Simulation summary

rMS-RPBEl predicts that a V$_{\mathrm{Rh}}$[0] center in tetragonal ScRhIn$_5$ in P4/mmm (28-atom cell, μ$_i$ = μ$_i$(pure element)) (remark: doubtful: it includes the strain energy of another functional's geometry) has a formation energy E$_f$ of 1.61 eV.
PET-MAD-S 1.6 (machine-learned potential) predicts that the (001) surface of SnGe2 in I41/amd (9.0 Å film, hydrogen-capped) has a surface energy referenced to the bulk and molecular H$_2$ of 0.597 J m-2.